Simulation summary

Crystal	Symmetry	Case	experiment	Method	Remark	Result
Ge2 Zn2 Zr1(100) surface	#63	7.6-Å-thick slab	-	SG4	-	density of states within about 0.2 eV of the Fermi level 0.455 states/eV per atom
WGe2 (tungsten digermanide)	#139	(101) surface plane, 12.3-Å-thick slab	-	DFT-PBEsol	-	density of states within about 0.2 eV of the Fermi level 0.404 states/eV per atom
Au8 Ga2 Sb1(110) surface	#12	7.5-Å-thick slab	-	DFT (r2SCAN)	doubtful	density of states within about 0.2 eV of the Fermi level 0.252 states/eV per atom
Hf1 Pd4 Zn5(101) surface	#123	12.1-Å-thick slab	-	WC	-	density of states within about 0.2 eV of the Fermi level 0.429 states/eV per atom
Ce1 Pd1 Sb1	#194	-	Ce1 Pd1 Sb1 (phase not stated): ordered moment 0.9 μB (for Ce, low temperature)	DFT (r2SCAN)	-	density of states within about 0.2 eV of the Fermi level 0.295 states/eV per atom; spin polarisation near the Fermi level 75.61 %; largest spin moment on one atom 0.979 μB
Zr3MoAl2N2	P3m1	-	-	DFT (r2SCAN)	-	density of states within about 0.2 eV of the Fermi level 0.373 states/eV per atom
Fe2 Ir3 Zn1(101) surface	#123	10.4-Å-thick slab	-	DFT (LDA)	-	density of states within about 0.2 eV of the Fermi level 1.075 states/eV per atom; spin polarisation near the Fermi level -2.82 %; largest spin moment on one atom 2.896 μB
Au1 La1 Pd1 Sn2(100) surface	#129	9.2-Å-thick slab	-	hybrid DFT (HSE06)	-	density of states within about 0.2 eV of the Fermi level 0.459 states/eV per atom